Computed values

Q: What does a mean-field microkinetic model on RPBE//rev-vdW-DF2 (worse than guessing on published processes) give for RhSi thermal ALD with sequential RhF₆ and Si₃H₈ pulses on Si-terminated RhSi(011) (MnP-type cell with b < a < c) (doses: 10 Pa for 2 s then 100 Pa for 10 s, with 5 s purges) (remark: this model missed its lab check; some by-products' volatility is assumed; saturation is unsure, as dense layers rebuild the surface; etching; that may be false, as this functional puts deposition too far uphill; etching may be this functional's error)?
A: The net Rh deposition per ALD cycle at 300 °C is -1.0 atoms/nm² and the net Si deposition per ALD cycle at 300 °C is -1.0 atoms/nm².

Q: What does a mean-field microkinetic model on RPBE//rev-vdW-DF2 (worse than guessing on published processes) give for Rh growth on Rh(211) by thermal ALD with alternating pulses of Rh(C₂H₄)₂(acac) and Al(CH₃)₃ (doses: 10 Pa for 2 s then 100 Pa for 10 s, with 5 s purges, acac: acetylacetonate) (remark: this model missed its lab check; every site acts as a step edge in the model; the model has no sink for the precursor's carbon, so any that stays limits growth; saturation is unsure, as dense layers rebuild the surface; no growth of Rh, with solid C favoured; that may be false, as this functional puts deposition too far uphill)?
A: The net Rh deposition per ALD cycle at 100 °C is 0.00 atoms/nm² and the net Rh deposition per ALD cycle at 200 °C is 0.00 atoms/nm².